Calculated properties

DFT (PBEsol) predicts that the (11-20) rhombohedral La3Ir2 surface [#148] has a surface energy of 0.88 J/m2.
r2SCANh predicts that tetragonal Mg7CdZn8Si16As32 [#82] has a theoretical band gap with spin-orbit coupling of 1.87 eV, a density of 4.24 g/cm³ and an energy above competing phases of 13 meV/atom.
r2SCAN+rVV10 gives neutral V_Cd in monoclinic Cd3Te2Se [#9] (Cd-rich) a formation energy of 2.81 eV.
spin-polarised G0W0@r2SCAN predicts that Sr2CuF6 [Cmce] (start: r²SCAN) has a margin from the conduction edge up to the lowest empty d level by G0W0 from r2SCAN of 0.00 eV.